At the HSE12 level, the (112̄0) face of Ta₂V₂CN₃ [No. 156] (4.7 Å thick film) shows a work function of 3.75 eV.
According to PBEsol, an In-on-Al substitution (6-fold site) in Pt₂Al₃ [No. 164] (1 out of 27) has a density of states within about 0.4 eV of the Fermi level of 0.199 states/eV per atom.
According to r²SCAN, a neutral vacant Hf site (site 2 of 2) in MgHf₃Pd₁₂ [No. 123] (periodic cell with 32 atoms) (remark: doubtful) has a density of states within about 0.4 eV of the Fermi level of 0.617 states/eV per atom.
At the PBEsol level, Rh₄CuNiAl₆ [No. 12] shows a transverse speed of sound in a polycrystal of 3.087 km/s and an elastic Debye temperature of 439.1 K.
At the MS1 level, Zr₂GaS₄ [No. 10] shows a density of states within about 0.4 eV of the Fermi level of 0.309 states/eV per atom.
In experiments on bulk TiAl3 (phase not stated), the band gap is 0 eV (metallic, no gap). According to MS-PBEl, the (111) face of L12 titanium trialuminide [No. 221] (11.4 Å thick film) has a computed band gap of 0.00 eV.
According to MACE-MPA-0 (machine-learned potential), Ga substituting for In in Pt4Pd5In4 [P-1] (1 in 8) has a substitution energy of -0.20 eV.
According to LDA, a two-dimensional (2D) nanosheet of VSnSSe₃ [No. 6] (N = 2 layers) has a computed band gap of 0.00 eV.
According to HISS, a neutral vacant Y site in Y₃Ir₂NiAl₃ [No. 157] (periodic cell with 27 atoms) has a density of states within about 0.4 eV of the Fermi level of 0.454 states/eV per atom.
According to PBEsol, a neutral vacant Ga site (next to 1 Ga, 2 S and 1 Se) in a sheet of Ga₂SeS (periodic cell with 32 atoms) (remark: doubtful) has a net spin moment of the cell of 0.499 μB and a largest spin moment on one atom of 0.069 μB.
At the PBEsol level, a vanadium-on-Sc substitution in rock-salt scandium nitride (1 out of 16) shows a density of states within about 0.4 eV of the Fermi level of 0.186 states/eV per atom, a spin polarisation near the Fermi level of 13.74 %, a net spin moment of the cell of 0.348 μB and a largest spin moment on one atom of 0.288 μB.
At the MACE-MPA-0 (machine-learned potential) level, a Cd-on-In substitution (site 2 of 2) in IrIn₈O₈ [No. 139] (1 out of 16) shows a substitution energy of 1.04 eV.
According to LDA, the (010) face of Ba₂HfOS₃ [No. 71] (12.4 Å thick film) has an ionization potential of 4.41 eV.
According to HSE06, TaNbCr2Mo8 [C2/m] has a formation energy of 0.18 eV per atom.
According to r²SCAN, the (101) face of Sc₅Co₄Ga [No. 123] (9.2 Å thick film) has a density of states within about 0.2 eV of the Fermi level of 0.514 states/eV per atom and a largest spin moment on one atom of 1.386 μB.
At the r²SCAN level, a Ta-on-Ti substitution in γ-titanium aluminide [No. 123] (1 out of 16) shows a lattice constant a of 2.814 Å, a lattice constant c of 4.060 Å, a mean distance from the doped site to its 12 nearest neighbours of 2.835 Å and a change in volume per atom of 0.141 %.